Formula  Space group  Method  Remark  Bulk over shear modulus  Longitudinal sound speed [km/s]  Transverse sound speed [km/s]  Mean sound speed [km/s]  Debye temperature [K]  Minimum lattice thermal conductivity [W/(m K)]
Sr2NiPtAl4  No. 38  r2SCAN  metallic, and in good metals electrons carry most of the heat  1.57  4.73  2.77  3.08  329  0.74
V2Te2O9  No. 43  r2SCAN  -  1.45  3.97  2.38  2.63  330  0.86
NbNi5Zn2  I4/mmm  r2SCAN  metallic, and in good metals electrons carry most of the heat  2.16  5.90  3.15  3.52  460  1.3
Ti2TaS6  No. 162  r2SCAN+rVV10  metallic, and in good metals electrons carry most of the heat  1.37  4.46  2.71  2.99  332  0.76
Ta5Mo4Fe  No. 123  r2SCAN  metallic, and in good metals electrons carry most of the heat  2.84  4.98  2.44  2.74  322  0.85
Sc4Ir2PdZn  R-3m  r2SCAN  metallic, and in good metals electrons carry most of the heat  2.79  4.80  2.36  2.65  306  0.79
DyCoIn5  P4/mmm  r2SCAN  metallic, and in good metals electrons carry most of the heat  1.86  3.93  2.20  2.45  261  0.59
Cr2MoO8  No. 8  r2SCAN+U+rVV10  -  1.86  5.54  3.10  3.45  435  1.2